- aqueous half-reaction [TiOF(OH)3]²⁻ + H⁺ + e⁻ ⇌ [TiF(OH)4]²⁻: ωB97M-V/SMD//B3LYP-D4 with no outer waters (remark: this method missed its lab check; the method's mean absolute error on like measurements is 0.49 V) standard reduction potential E° versus the standard hydrogen electrode -0.62 V